When tetragonal copper cadmium germanium selenide is calculated with r2SCAN+rVV10, the theoretical energy gap between occupied and unoccupied states is 0.170 eV.
When a Zr dopant on a vanadium site in wolframite-type indium vanadate [P2/c, no. 13] (substitution level 1/4) is calculated with DFT (PBEsol), the theoretical energy gap between occupied and unoccupied states is 0.000 eV.
When Fe substituting for Nb in NbTe4 [C2/c] (1 in 6) is calculated with DFT (PBEsol) (remark: doubtful: the moment doesn't fit the electron count, so bands are partly filled on this k-mesh), the theoretical energy gap between occupied and unoccupied states is 0.000 eV.
When As substituting for S in Mg4STe3 [Pmn21] (1 in 4) is calculated with M11, the theoretical energy gap between occupied and unoccupied states is 5.171 eV, the net magnetic moment of the simulation cell (spin only) is 1 Bohr magnetons and the max. atomic spin moment ms is 0.331 Bohr magnetons.